Calculated properties

formula  symmetry  case  method  remark  activation energy for Ti-vacancy-mediated diffusion at equilibrium under Ti-rich conditions, referenced to the most stable site [eV]  activation energy for Ti-vacancy-mediated diffusion at equilibrium under B-rich conditions, referenced to the most stable site [eV]
TiB2  P6/mmm  dissolved Be, rich limits set by the pure elements or spontaneous vacancies, ignoring other compounds  RPBE on r2SCAN geometries  the same calculation in r2SCAN missed its lab check; may not be converged with the cell's size; this route is in doubt  13.85  6.34